Simulation summary

Formula  System  Functional  Defect formation energy at the valence band maximum (q = +1) [eV]  Defect formation energy at the valence band maximum (q = -1) [eV]
monoclinic CaGe2O5  H interstitial, in the growth limit that most favours this defect  r2SCAN with HSE06 band edges  -2.02  6.29